Computed values

crystal	symmetry	functional	lattice vibrational free energy at 50 K [meV per atom]	lattice vibrational free energy at 100 K [meV per atom]	lattice vibrational free energy at 200 K [meV per atom]	lattice vibrational free energy at 298 K [meV per atom]	lattice vibrational free energy at 600 K [meV per atom]	lattice vibrational free energy at 1000 K [meV per atom]
ZrPtAl	P-62m	DFT (r2SCAN)	32	29	10	-19	-151	-386